DFT results

* CaHfTa2O8 in P2: PBE0 net magnetic moment μ 0.00 μB/atom
* In2Ti2O7 in Fd-3m: DFT-r2SCAN net magnetic moment μ 0.00 μB/atom
* SrMgSiO4 in Pnma: DFT-r2SCAN net magnetic moment μ 0.00 μB/atom
* AlF₄ in I4₁/amd: DFT-r2SCAN net magnetic moment μ 0.00 μB/atom